1. K₂HgBr₃Cl (space group Cm, monoclinic): GGA-PBEsol (remark: doubtful: the cell and its end members may not have kept one structure) alloy formation enthalpy from the C2/m parent compounds K₂HgCl₄ and K₂HgBr₄ 2.888 meV atom⁻¹